Simulation summary

Task: estimate the DFT-PBEsol result for C incorporated on the N sublattice (CN) (next to 1 Al and 3 In) in ordered In0.5Al0.5N (space group R3m) (1 in 14) (remark: doubtful: the moment doesn't fit the electron count, so bands are partly filled on this k-mesh).
Answer: net spin magnetisation per cell 0.798 μ_B and maximum site-projected spin moment 0.171 μ_B